First-principles data

Si(100)-(2×1)-H phase with all dimers doubly occupied as H–Si–Si–H, gain peak (mostly the umbrella of CH3 bonded to Si) in the infrared difference spectrum (after less before, reacting groups only, field normal to the surface, 20 cm-1 line width) of the step Si-H* + SiMe3Cl → Si-SiMe3* + HCl, 1.2 nm² cell | r²SCAN+rVV10 (remark: not checked against measurements; this method's intensities are noisy on Si and Ge, and weak ones by twofold or more; the product may have lower forms) | increase in I_IR per cell, reported as one line of the same peak amplitude 3.2 km/mol